Calculated properties

formula, space group, case, method, density of states within about 0.4 eV of the Fermi level [states/eV per atom]
Zr₄RhCu₃, "R3̄m, rhombohedral", "Pt on the Rh site, 1 out of 4", optB88-vdW, 0.891
Y₂SnN, "R3̄m, rhombohedral", "neutral missing Sn atom, cell size N_atoms = 28", optPBE-vdW, 0.421